{"formula": "Pd3S2", "sg": "R32", "case": "(10-11) surface, 4.4 Å film", "xc": "optB88-vdW", "DOS within ~0.2 eV of EF [states/eV per atom]": 0.523}
{"formula": "N3 Ti4", "sg": "I4/mmm, #139", "case": "(100) slab, 4.2 Å film", "xc": "r2SCAN+D3(BJ)", "DOS within ~0.2 eV of EF [states/eV per atom]": 0.522}
{"formula": "Co3 Ni1", "sg": "Pmmn, #59", "case": "(100) slab, 11.9 Å film", "xc": "optB88-vdW", "DOS within ~0.2 eV of EF [states/eV per atom]": 0.869, "spin polarisation in the vicinity of the Fermi level [%]": -62.73, "largest atomic spin magnetic moment [μB]": 1.684}
{"formula": "Al3 Cu2 Ta3", "sg": "P3m1, #156", "case": "(11-20) slab, 10.9 Å film", "xc": "r2SCAN+SOC", "DOS within ~0.2 eV of EF [states/eV per atom]": 0.487}
{"formula": "Nb5 V1 W4", "sg": "P4/mmm, #123", "case": "(101) slab, 9.4 Å film", "xc": "r2SCAN+rVV10", "DOS within ~0.2 eV of EF [states/eV per atom]": 0.943}
{"formula": "In1 La1 Mg1 Sr1", "case": "(110) surface slab, about 14 Å thick, with Cd for the outermost In", "xc": "PBEsol", "DOS within ~0.2 eV of EF [states/eV per atom]": 1.022}
{"formula": "YZnSn2", "sg": "P4/nmm", "case": "(100) surface, 8.6 Å film", "xc": "PBEsol", "DOS within ~0.2 eV of EF [states/eV per atom]": 0.531}
{"formula": "C1 N2 Nb1 Ti2", "sg": "I4mm, #107", "case": "(110) slab, 6.4 Å film", "xc": "r2SCAN", "remark": "doubtful", "DOS within ~0.2 eV of EF [states/eV per atom]": 0.382}
{"formula": "Re1 S4 Zr1", "sg": "C2/m, #12", "case": "freestanding sheet, 1 layer", "xc": "LDA", "DOS within ~0.2 eV of EF [states/eV per atom]": 0.476}
{"formula": "Hf1 Pd1 Si1", "sg": "P2_1/m, #11", "case": "(010) slab, 7.8 Å film", "xc": "mBEEF", "DOS within ~0.2 eV of EF [states/eV per atom]": 0.503}
{"formula": "Mn2 Ti7", "sg": "C2/m, #12", "case": "(001) slab, 17.9 Å film", "xc": "PBEsol", "DOS within ~0.2 eV of EF [states/eV per atom]": 1.200}
{"formula": "Cu2 Ga1 Ru1 Sc4", "sg": "R-3m, #166", "case": "(10-10) slab, 6.6 Å film", "xc": "PBEsol", "DOS within ~0.2 eV of EF [states/eV per atom]": 0.745}
{"formula": "CrRh5", "sg": "Cmmm", "xc": "PBEsol", "DOS within ~0.2 eV of EF [states/eV per atom]": 0.975, "spin polarisation in the vicinity of the Fermi level [%]": 21.99, "GH [GPa]": 173.8, "polycrystalline Young's modulus (Hill) [GPa]": 432.5, "largest atomic spin magnetic moment [μB]": 1.270, "polycrystalline Poisson's ratio ν (Hill average)": 0.244}
{"formula": "As1 Ba1 Ga1 Rh2", "sg": "I4mm, #107", "case": "(100) slab, 4.2 Å film", "xc": "MVS", "DOS within ~0.2 eV of EF [states/eV per atom]": 0.579}
{"formula": "In4 Mg1 Pt1", "sg": "I4/mcm, #140", "case": "(100) slab, 6.9 Å film", "xc": "r2SCAN", "remark": "doubtful", "DOS within ~0.2 eV of EF [states/eV per atom]": 0.436}
{"formula": "Ag8 Au3", "case": "(100) surface slab, about 9 Å thick ({510} on the underlying cubic axes)", "xc": "HSE06", "DOS within ~0.2 eV of EF [states/eV per atom]": 0.233}